DFT-HSE06 gives an Ag(Ti) center in rutile titanium dioxide [P4_2/mnm] (charge 0, spin 1/2, about D2h symmetry) (remark: this charge is never the stable one) a total silver spin population of 0.40 electrons, a total oxygen spin population of 0.53 electrons and a total titanium spin population of 0.08 electrons.